formula	system	functional	remark	result
reaction AlH3(N(CH3)3)* → AlH3* + N(CH3)3* on Ir(111) precovered with 2.5 Me-amd per nm²	1.61 nm² cell, Me-amd: N,N'-dimethylacetamidinate	harmonic transition-state theory on rev-vdW-DF2	this method missed its lab check on clean surfaces' barriers; it may split as it lands; the barrier may be too high, as the path starts above the reactants' lowest state; may be too fast, as any rise to the separated fragments isn't counted	decadic logarithm of the forward rate coefficient in s⁻¹ at 200 °C -1.7; decadic logarithm of the forward rate coefficient in s⁻¹ at 300 °C 0.9; decadic logarithm of the forward rate coefficient in s⁻¹ at 400 °C 2.8
reaction Al(C2H5)3* → Al(C2H5)2* + C2H5* on Al/Cu-terminated η2-CuAl(001) (axes b < c < a)	-	harmonic transition-state theory on optB88-vdW//rev-vdW-DF2	the same calculation in rev-vdW-DF2 missed its lab check on barriers; the saddle has no imaginary mode on a rigid slab	decadic logarithm of the forward rate coefficient in s⁻¹ at 200 °C 11.9; decadic logarithm of the forward rate coefficient in s⁻¹ at 300 °C 12.0; decadic logarithm of the forward rate coefficient in s⁻¹ at 400 °C 12.0; log10 of the reverse reaction rate per site in s⁻¹ at unit coverages and 300 °C 8.0; log10 of the reactive sticking coefficient at 300 °C 0.0
reaction Ru(Me-amd)2* + H* → Ru(Me-amd)* + HMe-amd* on Al/Ru-terminated RuAl(110)	HMe-amd: N,N'-dimethylacetamidine, Me-amd: N,N'-dimethylacetamidinate	harmonic transition-state theory on r²SCAN+rVV10//rev-vdW-DF2	the same calculation in rev-vdW-DF2 missed its lab check on barriers; the saddle is only one stage's, and another may be higher; the barrier may be far too high, as the path may not begin at the reactant's lowest pose; DFT didn't follow the whole path; the slab's lower magnetic state isn't used	log10 of the site-normalized forward rate constant in s⁻¹ at unit coverages, 200 °C -12.3; log10 of the site-normalized forward rate constant in s⁻¹ at unit coverages, 300 °C -7.8; log10 of the site-normalized forward rate constant in s⁻¹ at unit coverages, 400 °C -4.6; log10 of the reverse reaction rate per site in s⁻¹ at unit coverages and 300 °C -0.5
reaction of adsorbed AlH(CH3)2 with adsorbed CuI to form adsorbed AlH(CH3)2I and an adsorbed copper atom on Al/Cu-terminated θ-CuAl2(101)	-	harmonic transition-state theory on r²SCAN+rVV10//rev-vdW-DF2	the same calculation in rev-vdW-DF2 missed its lab check on barriers	log10 of the site-normalized forward rate constant in s⁻¹ at unit coverages, 200 °C 3.0; log10 of the site-normalized forward rate constant in s⁻¹ at unit coverages, 300 °C 4.7; log10 of the site-normalized forward rate constant in s⁻¹ at unit coverages, 400 °C 5.8
CH3CH2OH* → CH3CH2O* + H* on Pt(111)	-	harmonic transition-state theory on optB88-vdW//rev-vdW-DF2	the same calculation in rev-vdW-DF2 missed its lab check on barriers	decadic logarithm of the forward rate coefficient in s⁻¹ at 200 °C 4.6; decadic logarithm of the forward rate coefficient in s⁻¹ at 300 °C 6.0; decadic logarithm of the forward rate coefficient in s⁻¹ at 400 °C 6.9; log10 of the reverse reaction rate per site in s⁻¹ at unit coverages and 300 °C 10.2; log10 of the reactive sticking coefficient at 300 °C -4.2
reaction Rh(C2H4)2(acac)* → Rh(C2H4)2* + acac* on Rh(211) precovered with 4.5 Si per nm²	1.78 nm² cell, acac: acetylacetonate	harmonic transition-state theory on optB88-vdW//rev-vdW-DF2	the same calculation in rev-vdW-DF2 missed its lab check on clean surfaces' barriers; may be too fast, as any rise to the separated fragments isn't counted	decadic logarithm of the forward rate coefficient in s⁻¹ at 200 °C 9.2; decadic logarithm of the forward rate coefficient in s⁻¹ at 300 °C 10.0; decadic logarithm of the forward rate coefficient in s⁻¹ at 400 °C 10.7; log10 of the reactive sticking coefficient at 300 °C 0.0
the reaction Al(CH2CHCH2)(CH3)2* → Al(CH2CHCH2)(CH3)* + CH3* on Al-terminated NiAl(100)	-	harmonic transition-state theory on RPBE//rev-vdW-DF2	-	decadic logarithm of the forward rate coefficient in s⁻¹ at 200 °C 8.3; decadic logarithm of the forward rate coefficient in s⁻¹ at 300 °C 9.1; decadic logarithm of the forward rate coefficient in s⁻¹ at 400 °C 9.6; log10 of the reverse reaction rate per site in s⁻¹ at unit coverages and 300 °C 3.3; log10 of the reactive sticking coefficient at 300 °C 0.0
reaction Ni(dmap)2* → Ni(CH3N(CH3)CH2C(CH3)O)(dmap)* + H* on Ni/Si-terminated NiSi(111)	dmap: 1-dimethylamino-2-propoxide	harmonic transition-state theory on RPBE//rev-vdW-DF2	-	decadic logarithm of the forward rate coefficient in s⁻¹ at 200 °C -7.5; decadic logarithm of the forward rate coefficient in s⁻¹ at 300 °C -4.0; decadic logarithm of the forward rate coefficient in s⁻¹ at 400 °C -1.5; log10 of the reverse reaction rate per site in s⁻¹ at unit coverages and 300 °C 6.1; log10 of the reactive sticking coefficient at 300 °C 0.0